DFT results

orthorhombic Sc2O2BrCl (Pmm2) / r2SCAN+rVV10 / effective mass of electrons 1.90 m₀
orthorhombic NiCr3B2 (Fmm2) / r²SCAN / magnitude of e²qQ/h at the B site 1.12 MHz / highest NQR transition frequency for B 0.567 MHz
niocalite NbCa7Si4O17F / HSE06 / computed band gap 5.6 eV
hexagonal In3MnY8 (P6_3mc) / r²SCAN / atomic volume 28 A^3/atom
monoclinic Tl2PoCl6 (P2_1/c) / r2SCAN+rVV10 / Tl 6s orbital occupancy per atom 2.0 / occupied Tl 6s band center relative to the valence band maximum -2.75 eV / Tl 6p orbital occupancy per atom 0.7 / Po 6p orbital occupancy per atom 2.4 / Cl 3p orbital occupancy per atom 5.4 / occupied Cl 3p band center relative to the valence band maximum -1.62 eV
orthorhombic NbZrAs (Pnma) / r²SCAN / ρλ along the worst axis 26.3 ×10⁻¹⁶ Ω m²
orthorhombic SnMgBa2Se5 (Cmc2_1) / HSE06 / computed minimum direct band gap 0.74 eV / computed band gap with SOC 0.63 eV / computed direct band gap with SOC 0.63 eV
monoclinic ZnPd4Mg (C2/m) / r²SCAN / computed band gap 0.0 eV
hexagonal Al2AuLa6 (P-62m) / r²SCAN / magnetization M 0.1 μB/atom
orthorhombic Ga4BaO7 (Pmn2_1) / HSE06 / computed minimum direct band gap 4.58 eV / computed band gap with SOC 4.58 eV
tetragonal lanthanum chromate(V) (LaCrO4) (I4_1/amd) / r2SCAN+U shifted to the HSE06 gap / RI (long-wavelength limit) 2.02 / electronic part of the relative permittivity (ε_el) 4.09 / optical constant n at 589 nm 2.10 / birefringence in the long-wavelength limit 0.142 / double refraction for 589 nm light 0.129 / threshold energy for direct absorption of 1 per micrometer 2.36 eV
monoclinic C12H10N4O6 (C2/c) / r2SCAN+SOC / valence-band spin splitting 0.00 meV / linear-in-k valence-band spin-splitting parameter 0.00 eV Å / conduction-electron spin splitting 0.00 meV / spin-splitting parameter α of the conduction band 0.00 eV Å